Computed values

Crystal; Symmetry; System; Theory; Remark; Result
VN; #187; interstitial Cu (Cu_i) diffusion; DFT (r2SCAN); -; "Bader charge on Cu in the most stable configuration 0.05 e; magnetic moment of Cu in the lowest-energy state 0.0 μ_B; defect relaxation volume in the ground state 15.4 Å3; shortest Cu-N distance in the lowest-energy state 1.77 Å; shortest Cu-V distance in the lowest-energy state 2.21 Å"
bare Cu(111); -; "surface Cu atom (bonded to 9 Cu, and to 2 F of the adsorbate; 0.1 Å above the adsorbate-free surface's top heavy atom) beside reacted BrF3 (split into Br (on Cu) and 3 × F (on Cu)), coverage 1.14 per nm²"; r²SCAN on r²SCAN+rVV10 geometries; other products may be lower; "initial-state Bader charge of Cu (no core hole) 0.33 e; QTAIM charge of Cu in the presence of the core hole, including the hole's charge 0.83 e"
Cu_i in amorphous TiN; -; relaxed from the largest voids, mean over sites; DFT (r2SCAN); a learned potential made the glass; "Bader charge of Cu at the saddle point of the lowest-barrier hop 0.39 e; volume assigned to copper by Bader partitioning at the transition state of the lowest-activation-energy hop 11.8 Å3; magnetic moment of Cu at the easiest hop's saddle 0.0 μ_B; d_min(Cu–X), X = any atom, at the lowest-energy-barrier saddle point 1.91 Å"
one Cu atom on free-standing monolayer 1H-MoS2 with O in place of both S atoms of one column; -; where it lands; r²SCAN+rVV10; -; "Cu Bader charge 0.58 e; atomic moment of copper by Hirshfeld analysis 0.17 μ_B; M_tot 1 μ_B; minimum Cu–O distance 2.04 Å; minimum Cu–S distance 2.24 Å; minimum Cu–Mo distance 2.66 Å"
copper in place of an tantalum atom in amorphous Ta40W35Si25; -; mean over sites; DFT (r2SCAN); a learned potential made the glass; "Cu Bader charge -0.29 e; Bader region volume of the Cu atom 12.9 Å3; Cu magnetic moment 0.0 μ_B; shortest interatomic distance from Cu 2.37 Å"
Cu_i in amorphous Ti42C17N41; -; relaxed from the largest voids, mean over sites; DFT (r2SCAN); a learned potential made the glass; "Bader charge of Cu at the saddle point of the lowest-barrier hop 0.28 e; volume assigned to copper by Bader partitioning at the transition state of the lowest-activation-energy hop 13.9 Å3; magnetic moment of Cu at the easiest hop's saddle 0.0 μ_B; d_min(Cu–X), X = any atom, at the lowest-energy-barrier saddle point 1.94 Å"
AlP; #216; Cu interstitial at the (111) intrinsic stacking fault, charge +1; r²SCAN (VASP); -; "copper Bader net charge at the most energetically favourable site within the fault 0.0 e; minimum Cu–P separation for the most stable site within the fault 2.272 Å; Bader charge on Cu in the bulk-like region far from the fault 0.2 e; smallest copper–phosphorus separation well away from the fault 2.386 Å"
MoP; P-6m2; interstitial Cu; DFT (r2SCAN); -; "net Bader charge of copper -0.30 e; local magnetic moment on Cu 0.0 μ_B; Ω_rel 12.9 Å3; minimum Cu-P distance 2.08 Å; minimum Cu-Mo distance 2.54 Å"